First-principles data

Mo(CH2CCH2) adsorbed on Mo(111) was studied in rev-vdW-DF2, where its shortest Mo(adsorbate)–Mo(surface) bond length equals 2.46 Å, its shortest C–Mo bond length between adsorbate and surface equals 2.21 Å, its shortest H–Mo bond length between adsorbate and surface equals 2.17 Å, its longest molybdenum-carbon bond length in the adsorbate equals 2.34 Å, its longest carbon-hydrogen bond length in the adsorbate equals 1.13 Å and its C–C bond distance in the adsorbate equals 1.44 Å.